Computed values

Task: estimate the PBE0-D3(BJ)//ωB97X-D3(BJ) result for the gas-phase ion-pair formation e⁻ + Si(SiH3)Cl3 → SiCl3⁻ + SiH3⁺ + e⁻ (remark: not checked against measurements).
Answer: 0 K thermochemical threshold energy 8.63 eV